Calculated properties

crystal; symmetry; case; functional; remark; specific surface energy [J/m²]
Rh4Al13; C2/m; (31-1) surface; r2SCAN meta-GGA; perhaps lowered by a distortion; 1.39